When Tc on Zn's site in wurtzite ZnO (P63mc) (charge +2, spin 1/2, about Cs symmetry, nucleus: O with 3 Zn at 1.95 to 1.97 Å and 1 Tc at 2.15 Å, 2.15 Å from the atom with the most spin) is calculated with r²SCAN on HSE06 geometries (remark: the ground state is unsure; rough, as it's sensitive to the k-mesh; in a test radical the isotropic part was over 25% off the all-electron value), the Fermi contact hyperfine coupling a$_{iso}$ of ¹⁷O is -0.56 MHz and the ¹⁷O dipolar hyperfine coupling T (A∥ = a$_{iso}$ + 2T) is -1.65 MHz.